When Zn3Mn4Mo2C3 in #15 is calculated with DFT (r2SCAN), the DOS at the Fermi level is 0.14 per eV per atom.